{"formula": "slab model of the orthorhombic Pca21 HfO2 (101) surface (free-standing, 8 cation layers)", "case": "biaxially strained by +1.5%, bare surfaces, polar axis [001]", "xc": "r²SCAN+rVV10", "remark": "not checked against measurements; it may have no barrier to the lower form; only metastable; the k-mesh can miss a band edge", "EA (bulk band edge, positive polar face) [eV]": 0.83, "bulk-based EA of the negatively polarized surface [eV]": 2.95}
{"formula": "a free-standing (-111) film of 5 cation layers cut from monoclinic (P21/c) Hf0.5Zr0.5O2", "case": "Hf and Zr in alternate planes, with 3 H2O taken up on each face per 44 Å² cell", "xc": "r²SCAN+rVV10", "remark": "not checked against measurements; sensitive to the arrangement of H; the k-mesh can miss a band edge", "Eea relative to the bulk conduction-band edge (mean of both sides) [eV]": 1.88}
{"formula": "freestanding ZrO2 thin film with (111) surfaces and 5 cation layers derived from the cubic P-43m structure", "case": "unpassivated, symmetry enforced", "xc": "one-shot HSE06 on r²SCAN+rVV10 orbitals and geometries", "remark": "not checked against measurements; keeps its phase only while its symmetry is held; the k-mesh can miss a band edge", "bulk-referenced EA on the higher-vacuum-level side of the slab [eV]": 2.53, "Eea relative to the bulk conduction-band edge (face with the lower vacuum energy) [eV]": 2.45}
{"formula": "free-standing (010)-cut slab of Pbca TiO2 (brookite) containing 3 layers of metal atoms", "case": "indices defined for lattice constants 9.2, 5.4, 5.1 Å, nothing adsorbed", "xc": "one-shot HSE06 on r²SCAN+rVV10 orbitals and geometries", "remark": "not checked against measurements; one-shot gaps come out too wide in this compound; the k-mesh can miss a band edge", "Eea relative to the bulk conduction-band edge (mean of both sides) [eV]": 3.78}